Crystal; Case; Functional; Remark; Segregation energy ΔE_seg from a bulk Ru substitutional site (negative if bound) [eV]
S atom at the [1-210]-axis symmetric tilt grain boundary on the (10-11) plane of hcp Ru; replacing Ru at the most compressed boundary site, coverage of one solute atom per 0.66 nm²; r2SCAN; this method missed its lab check; -1.06